Simulation summary

SiI3N(CH3)2 adsorbed on Si-terminated C54-TiSi2(111)
functional: r2SCAN+rVV10//rev-vdW-DF2
remark: the same calculation in rev-vdW-DF2 missed its lab check on binding energies
ΔG$_{ads}$ (harmonic approximation, 200 °C, 10 Pa): 0.58 eV
ΔG$_{ads}$ (harmonic approximation, 300 °C, 10 Pa): 0.87 eV
ΔG$_{ads}$ (harmonic approximation, 400 °C, 10 Pa): 1.16 eV

IrF$_{3}$ adsorbate on the Al/Ir-terminated IrAl(110) facet
functional: rev-vdW-DF2
remark: this method missed its lab check on binding energies
ΔG$_{ads}$ (harmonic approximation, 200 °C, 10 Pa): -3.89 eV
ΔG$_{ads}$ (harmonic approximation, 300 °C, 10 Pa): -3.60 eV
ΔG$_{ads}$ (harmonic approximation, 400 °C, 10 Pa): -3.30 eV

cyclo[CH2CH2CH2CH2CH2] adsorbed on Al/Ni-terminated NiAl(110)
functional: optB88-vdW//rev-vdW-DF2
remark: the same calculation in rev-vdW-DF2 missed its lab check on binding energies
ΔG$_{ads}$ (harmonic approximation, 200 °C, 10 Pa): 0.64 eV
ΔG$_{ads}$ (harmonic approximation, 300 °C, 10 Pa): 0.86 eV
ΔG$_{ads}$ (harmonic approximation, 400 °C, 10 Pa): 1.09 eV

Zn(C$_{2}$H$_{5}$)$_{2}$_ads on iridium (111)
functional: optB88-vdW//rev-vdW-DF2
remark: the same calculation in rev-vdW-DF2 missed its lab check on binding energies; some starts fell apart, so it may be short-lived
ΔG$_{ads}$ (harmonic approximation, 200 °C, 10 Pa): -0.41 eV
ΔG$_{ads}$ (harmonic approximation, 300 °C, 10 Pa): -0.12 eV
ΔG$_{ads}$ (harmonic approximation, 400 °C, 10 Pa): 0.17 eV

CH$_{2}$CHCCH on Mo/N-terminated β-Mo$_{2}$N(001)
functional: RPBE//rev-vdW-DF2
remark: the same calculation in rev-vdW-DF2 missed its lab check on binding energies; the program warned about an electronic state
ΔG$_{ads}$ (harmonic approximation, 200 °C, 10 Pa): -0.78 eV
ΔG$_{ads}$ (harmonic approximation, 300 °C, 10 Pa): -0.48 eV
ΔG$_{ads}$ (harmonic approximation, 400 °C, 10 Pa): -0.18 eV

F adatom on the Al-terminated (110) surface of Al$_{3}$Ta
functional: rev-vdW-DF2
remark: this method missed its lab check on binding energies
ΔG$_{ads}$ (harmonic approximation, 200 °C, 10 Pa): -4.57 eV
ΔG$_{ads}$ (harmonic approximation, 300 °C, 10 Pa): -4.36 eV
ΔG$_{ads}$ (harmonic approximation, 400 °C, 10 Pa): -4.15 eV

AlH2(N(CH3)2) adsorbed on Al-terminated RuAl(100)
functional: RPBE//rev-vdW-DF2
remark: the same calculation in rev-vdW-DF2 missed its lab check on binding energies
ΔG$_{ads}$ (harmonic approximation, 200 °C, 10 Pa): -0.38 eV
ΔG$_{ads}$ (harmonic approximation, 300 °C, 10 Pa): -0.10 eV
ΔG$_{ads}$ (harmonic approximation, 400 °C, 10 Pa): 0.19 eV

NH$_{3}$ adsorbate on the Al/Sc-terminated Al$_{3}$Sc(111) facet
functional: rev-vdW-DF2
remark: this method missed its lab check on binding energies
ΔG$_{ads}$ (harmonic approximation, 200 °C, 10 Pa): 0.07 eV
ΔG$_{ads}$ (harmonic approximation, 300 °C, 10 Pa): 0.28 eV
ΔG$_{ads}$ (harmonic approximation, 400 °C, 10 Pa): 0.49 eV

CHCCHCHCCH_ads on ruthenium (10$\bar{1}$1)
functional: r2SCAN+rVV10//rev-vdW-DF2
remark: the same calculation in rev-vdW-DF2 missed its lab check on binding energies
ΔG$_{ads}$ (harmonic approximation, 200 °C, 10 Pa): -5.96 eV
ΔG$_{ads}$ (harmonic approximation, 300 °C, 10 Pa): -5.63 eV
ΔG$_{ads}$ (harmonic approximation, 400 °C, 10 Pa): -5.31 eV

CH$_{4}$ adsorbate on the Hf/N-terminated HfN(100) facet
functional: r2SCAN+rVV10//rev-vdW-DF2
remark: the same calculation in rev-vdW-DF2 missed its lab check on binding energies; the program warned about an electronic state
ΔG$_{ads}$ (harmonic approximation, 200 °C, 10 Pa): 0.63 eV
ΔG$_{ads}$ (harmonic approximation, 300 °C, 10 Pa): 0.81 eV
ΔG$_{ads}$ (harmonic approximation, 400 °C, 10 Pa): 0.98 eV

CH$_{3}$NCH$_{2}$_ads on tungsten (110)
functional: rev-vdW-DF2
remark: this method missed its lab check on binding energies
ΔG$_{ads}$ (harmonic approximation, 200 °C, 10 Pa): -1.50 eV
ΔG$_{ads}$ (harmonic approximation, 300 °C, 10 Pa): -1.23 eV
ΔG$_{ads}$ (harmonic approximation, 400 °C, 10 Pa): -0.96 eV

Al(CH$_{3}$)$_{3}$ adsorbed on θ-CuAl$_{2}$(001) with Al termination
functional: rev-vdW-DF2
remark: this method missed its lab check on binding energies
ΔG$_{ads}$ (harmonic approximation, 200 °C, 10 Pa): 0.32 eV
ΔG$_{ads}$ (harmonic approximation, 300 °C, 10 Pa): 0.58 eV
ΔG$_{ads}$ (harmonic approximation, 400 °C, 10 Pa): 0.84 eV

N$_{2}$ adsorbate on the Al/Co-terminated CoAl(110) facet
functional: rev-vdW-DF2
remark: this method missed its lab check on binding energies
ΔG$_{ads}$ (harmonic approximation, 200 °C, 10 Pa): 0.19 eV
ΔG$_{ads}$ (harmonic approximation, 300 °C, 10 Pa): 0.42 eV
ΔG$_{ads}$ (harmonic approximation, 400 °C, 10 Pa): 0.64 eV

HfBr$_{3}$ on Si-terminated HfSi(210) (b < c < a setting)
functional: r2SCAN+rVV10//rev-vdW-DF2
remark: the same calculation in rev-vdW-DF2 missed its lab check on binding energies
ΔG$_{ads}$ (harmonic approximation, 200 °C, 10 Pa): -2.71 eV
ΔG$_{ads}$ (harmonic approximation, 300 °C, 10 Pa): -2.43 eV
ΔG$_{ads}$ (harmonic approximation, 400 °C, 10 Pa): -2.15 eV

MoI$_{3}$_ads on molybdenum (321)
functional: RPBE//rev-vdW-DF2
remark: the same calculation in rev-vdW-DF2 missed its lab check on binding energies; a bond is so stretched that an adsorbate may be little more than its pieces; some starts fell apart, so it may be short-lived
ΔG$_{ads}$ (harmonic approximation, 200 °C, 10 Pa): -4.82 eV
ΔG$_{ads}$ (harmonic approximation, 300 °C, 10 Pa): -4.53 eV
ΔG$_{ads}$ (harmonic approximation, 400 °C, 10 Pa): -4.24 eV

cyclo[CH2CH2CH2CHCH] adsorbed on Si-terminated CoSi2(111)
functional: r2SCAN+rVV10//rev-vdW-DF2
remark: the same calculation in rev-vdW-DF2 missed its lab check on binding energies
ΔG$_{ads}$ (harmonic approximation, 200 °C, 10 Pa): 0.32 eV
ΔG$_{ads}$ (harmonic approximation, 300 °C, 10 Pa): 0.60 eV
ΔG$_{ads}$ (harmonic approximation, 400 °C, 10 Pa): 0.87 eV

(CH$_{3}$)$_{3}$CNH$_{2}$(ads) on TaSi$_{2}$(10$\bar{1}$2) with Si termination
functional: optB88-vdW//rev-vdW-DF2
remark: the same calculation in rev-vdW-DF2 missed its lab check on binding energies
ΔG$_{ads}$ (harmonic approximation, 200 °C, 10 Pa): 0.14 eV
ΔG$_{ads}$ (harmonic approximation, 300 °C, 10 Pa): 0.40 eV
ΔG$_{ads}$ (harmonic approximation, 400 °C, 10 Pa): 0.66 eV

(CH$_{3}$)$_{3}$CNH$_{2}$(ads) on Mo$_{3}$Si(110) with Si termination
functional: r2SCAN+rVV10//rev-vdW-DF2
remark: the same calculation in rev-vdW-DF2 missed its lab check on binding energies
ΔG$_{ads}$ (harmonic approximation, 200 °C, 10 Pa): 0.06 eV
ΔG$_{ads}$ (harmonic approximation, 300 °C, 10 Pa): 0.33 eV
ΔG$_{ads}$ (harmonic approximation, 400 °C, 10 Pa): 0.60 eV

SiH$_{3}$Cl on Ni-terminated delta-Ni$_{2}$Si(100) (axes b < a < c)
functional: rev-vdW-DF2
remark: this method missed its lab check on binding energies
ΔG$_{ads}$ (harmonic approximation, 200 °C, 10 Pa): -0.61 eV
ΔG$_{ads}$ (harmonic approximation, 300 °C, 10 Pa): -0.35 eV
ΔG$_{ads}$ (harmonic approximation, 400 °C, 10 Pa): -0.10 eV

SiI3N(C(CH3)(NCH3))(CH3) adsorbed on Ru/Si-terminated CsCl-type RuSi(110)
functional: r2SCAN+rVV10//rev-vdW-DF2
remark: the same calculation in rev-vdW-DF2 missed its lab check on binding energies; a lower, chelated state may have been missed
ΔG$_{ads}$ (harmonic approximation, 200 °C, 10 Pa): 0.32 eV
ΔG$_{ads}$ (harmonic approximation, 300 °C, 10 Pa): 0.65 eV
ΔG$_{ads}$ (harmonic approximation, 400 °C, 10 Pa): 0.99 eV

MoCl$_{4}$* on the Si-terminated hexagonal MoSi$_{2}$(10$\bar{1}$1) surface
functional: r2SCAN+rVV10//rev-vdW-DF2
remark: the same calculation in rev-vdW-DF2 missed its lab check on binding energies; the surface itself rearranges; some starts fell apart, so it may be short-lived
ΔG$_{ads}$ (harmonic approximation, 200 °C, 10 Pa): -1.02 eV
ΔG$_{ads}$ (harmonic approximation, 300 °C, 10 Pa): -0.74 eV
ΔG$_{ads}$ (harmonic approximation, 400 °C, 10 Pa): -0.45 eV

PH$_{3}$_ads on rhodium (211)
functional: RPBE//rev-vdW-DF2
remark: the same calculation in rev-vdW-DF2 missed its lab check on binding energies
ΔG$_{ads}$ (harmonic approximation, 200 °C, 10 Pa): -0.02 eV
ΔG$_{ads}$ (harmonic approximation, 300 °C, 10 Pa): 0.20 eV
ΔG$_{ads}$ (harmonic approximation, 400 °C, 10 Pa): 0.42 eV

CH3F adsorbed on Si-terminated PtSi(011) (axes b < a < c)
functional: rev-vdW-DF2
remark: this method missed its lab check on binding energies
ΔG$_{ads}$ (harmonic approximation, 200 °C, 10 Pa): 0.75 eV
ΔG$_{ads}$ (harmonic approximation, 300 °C, 10 Pa): 0.94 eV
ΔG$_{ads}$ (harmonic approximation, 400 °C, 10 Pa): 1.12 eV

CH3C(CH3)O adsorbed on N/Ti-terminated TiN(100)
functional: r2SCAN+rVV10//rev-vdW-DF2
remark: the same calculation in rev-vdW-DF2 missed its lab check on binding energies
ΔG$_{ads}$ (harmonic approximation, 200 °C, 10 Pa): 0.08 eV
ΔG$_{ads}$ (harmonic approximation, 300 °C, 10 Pa): 0.37 eV
ΔG$_{ads}$ (harmonic approximation, 400 °C, 10 Pa): 0.65 eV

Ni(CH2CHCH2)Cp adsorbed on Ni/Si-terminated NiSi(010) (axes b < a < c)
functional: RPBE//rev-vdW-DF2
remark: the same calculation in rev-vdW-DF2 missed its lab check on binding energies
ΔG$_{ads}$ (harmonic approximation, 200 °C, 10 Pa): 0.75 eV
ΔG$_{ads}$ (harmonic approximation, 300 °C, 10 Pa): 1.04 eV
ΔG$_{ads}$ (harmonic approximation, 400 °C, 10 Pa): 1.33 eV

Al(CH$_{2}$CHCH$_{2}$)Cl$_{2}$ adsorbate on the Al/Rh-terminated RhAl(110) facet
functional: rev-vdW-DF2
remark: this method missed its lab check on binding energies
ΔG$_{ads}$ (harmonic approximation, 200 °C, 10 Pa): -1.07 eV
ΔG$_{ads}$ (harmonic approximation, 300 °C, 10 Pa): -0.77 eV
ΔG$_{ads}$ (harmonic approximation, 400 °C, 10 Pa): -0.47 eV

CH$_{3}$CH(CH$_{3}$)CH$_{3}$ adsorbed on the nitrogen-terminated (10$\bar{1}$1) face of epsilon-phase TaN
functional: optB88-vdW//rev-vdW-DF2
remark: the same calculation in rev-vdW-DF2 missed its lab check on binding energies
ΔG$_{ads}$ (harmonic approximation, 200 °C, 10 Pa): 0.40 eV
ΔG$_{ads}$ (harmonic approximation, 300 °C, 10 Pa): 0.64 eV
ΔG$_{ads}$ (harmonic approximation, 400 °C, 10 Pa): 0.87 eV

AlH(CH$_{3}$)F adsorbate on Al-terminated γ-TiAl (110)
functional: optB88-vdW//rev-vdW-DF2
remark: the same calculation in rev-vdW-DF2 missed its lab check on binding energies
ΔG$_{ads}$ (harmonic approximation, 200 °C, 10 Pa): -0.49 eV
ΔG$_{ads}$ (harmonic approximation, 300 °C, 10 Pa): -0.22 eV
ΔG$_{ads}$ (harmonic approximation, 400 °C, 10 Pa): 0.04 eV

SiI$_{4}$ on Si-terminated TiSi(210) (b < c < a setting)
functional: RPBE//rev-vdW-DF2
remark: the same calculation in rev-vdW-DF2 missed its lab check on binding energies; an adsorbate has partly split; some starts fell apart, so it may be short-lived
ΔG$_{ads}$ (harmonic approximation, 200 °C, 10 Pa): 0.46 eV
ΔG$_{ads}$ (harmonic approximation, 300 °C, 10 Pa): 0.71 eV
ΔG$_{ads}$ (harmonic approximation, 400 °C, 10 Pa): 0.95 eV

CH3 adsorbed on Al-terminated Al3Ti(110)
functional: rev-vdW-DF2
remark: this method missed its lab check on binding energies
ΔG$_{ads}$ (harmonic approximation, 200 °C, 10 Pa): -0.81 eV
ΔG$_{ads}$ (harmonic approximation, 300 °C, 10 Pa): -0.59 eV
ΔG$_{ads}$ (harmonic approximation, 400 °C, 10 Pa): -0.38 eV

NbCl4 adsorbed on Si-terminated NbSi2(10-12)
functional: rev-vdW-DF2
remark: this method missed its lab check on binding energies
ΔG$_{ads}$ (harmonic approximation, 200 °C, 10 Pa): -1.43 eV
ΔG$_{ads}$ (harmonic approximation, 300 °C, 10 Pa): -1.13 eV
ΔG$_{ads}$ (harmonic approximation, 400 °C, 10 Pa): -0.84 eV

NH$_{3}$(ads) on Mo$_{5}$Si$_{3}$(110) with Si termination
functional: rev-vdW-DF2
remark: this method missed its lab check on binding energies
ΔG$_{ads}$ (harmonic approximation, 200 °C, 10 Pa): 0.23 eV
ΔG$_{ads}$ (harmonic approximation, 300 °C, 10 Pa): 0.45 eV
ΔG$_{ads}$ (harmonic approximation, 400 °C, 10 Pa): 0.67 eV